First-principles data

formula, case, theory, remark, "log10 of the reactive sticking probability at 300 °C, assuming no blocking by the layer"
reaction HCOOH* → HCO* + OH* on Mo(110) precovered with 1.7 PhEt per nm², "1.75 nm² cell, PhEt: ethylbenzene", harmonic transition-state theory on RPBE//rev-vdW-DF2, the search may have missed a lower arrangement of the layer; any barrier to entering the layer is left out, -3.2
the reaction Rh(acac)3* → Rh(CH3C(O)CHC(CH2)O)(acac)2* + H* on Rh(111) precovered with 5.1 O per nm², "1.57 nm² cell, acac: acetylacetonate", harmonic transition-state theory on RPBE//rev-vdW-DF2, "any barrier to entering the layer is left out; may be too fast, as any rise to the separated fragments isn't counted", -38.8
surface reaction CH₃CH(CH₃)OH(ads) → CH₃CH(CH₃)O(ads) + H(ads) on Ru(0001) precovered with 1.9 ethylcyclopentadienyl groups per nm², surface cell area 1.59 nm², harmonic transition-state theory on optB88-vdW//rev-vdW-DF2, "the same calculation in rev-vdW-DF2 missed its lab check on clean surfaces' barriers; any barrier to entering the layer is left out; may be too fast, as any rise to the separated fragments isn't counted", 0.0